First-principles data

r²SCAN+rVV10//rev-vdW-DF2 predicts that BH2OC(CH3)(CHC(CH3)(O))* → BHOC(CH3)(CHC(CH3)(O))* + H* on Ir(100) (remark: the same calculation in rev-vdW-DF2 missed its lab check; a bond is so stretched that an adsorbate may be little more than its pieces; a lower, chelated state may have been missed; no saddle was found on the path) has an energy of the proposed path's top above the adsorbed reactant of 0.00 eV.
optB88-vdW//rev-vdW-DF2 gives the reaction Co(Me-amd)2* → Co(Me-amd)* + Me-amd* on Co/Si-terminated CoSi(100) precovered with 6.4 Cl per nm² (1.56 nm² cell, Me-amd: N,N'-dimethylacetamidinate) (remark: the same calculation in rev-vdW-DF2 missed its lab check on clean surfaces' barriers; the barrier may be far too high, as the path may not begin at the reactant's lowest pose; no saddle, and the path may rise further; DFT didn't follow the whole path) an energy of the proposed path's top above the adsorbed reactant of 0.58 eV and an energy of the proposed path's top relative to the gas-phase reactant of -2.31 eV.
optB88-vdW//rev-vdW-DF2 predicts that the decomposition of chemisorbed or physisorbed CH3CCH2 to surface-bound CH3CCH and H on Si/Ti-terminated Ti5Si3(0001) (remark: the same calculation in rev-vdW-DF2 missed its lab check; the program warned about an electronic state; no saddle, as the path falls straight to the products) has an energy of the proposed path's top above the adsorbed reactant of 0.09 eV.
RPBE//rev-vdW-DF2 predicts that I elimination from adsorbed SiH2I2 to adsorbed SiH2I on Si-terminated CoSi2(111) carrying 4.0 Cp/nm² (supercell area of 1.49 nm²) (remark: the layer has a lower arrangement that the search missed; a lower path may have been missed; no saddle, and the path may rise further; the reactant is unbound in this method, so this means little) has an energy of the proposed path's top above the adsorbed reactant of 2.06 eV.